Calculated properties

Task: estimate the r2SCAN result for Ti2VO5 (Cmcm).
Answer: mean surface energy of the equilibrium shape 0.95 J/m², share of the equilibrium shape on its main form of face 47 %, flatness of the equilibrium shape 1.1, elongation of the equilibrium shape 1.098, sphericity of the equilibrium shape 0.86 and formation energy of a 5 nm particle -2.993 eV per atom

Task: estimate the r2SCAN result for Ni2 Pd1 (Immm).
Answer: mean surface energy of the equilibrium shape 1.812 J/m², flatness of the equilibrium shape 1, elongation of the equilibrium shape 1.04, sphericity of the equilibrium shape 0.93 and formation energy of a 5 nm particle 0.223 eV per atom